1. TaNbAsP (Pm, No. 6), 2 + 2 superlattice: r²SCAN average nearest-neighbor distance around Nb (CN = 6) 2.582 Å, average nearest-neighbor distance around Ta (CN = 6) 2.579 Å
2. NbMoAs2 (Pc), 2 + 2 superlattice: r²SCAN average nearest-neighbor distance around Nb (CN = 6) 2.594 Å, average nearest-neighbor distance around Mo (CN = 6) 2.588 Å
3. Nb2AsP (Cm): r²SCAN average nearest-neighbor distance around Nb (CN = 6) 2.585 Å